Computed values

| Crystal | Case | Theory | Remark | Minimum Sn–N bond length [Å] | Largest bonded Sn–N distance [Å] | Interatomic distance of the Sn-O bond (adsorbate to substrate) [Å] | z coordinate relative to the highest non-hydrogen atom of the slab without adsorbate [Å] |
|---|---|---|---|---|---|---|---|
| amorphous SiO2 with 4.1 OH per nm² | Sn atom (in C8H25N4Sn; bonded to 4 N, and to O of the surface) of reacted Sn(NMe2)4 (turned into C8H25N4Sn (with H from the slab, on O)), coverage 0.69 per nm² | r2SCAN+rVV10 | one small patch, and a learned potential made the glass; the surface is metastable, as it has a lower form; other products may be lower | 2.05 | 2.39 | 2.05 | 1.3 |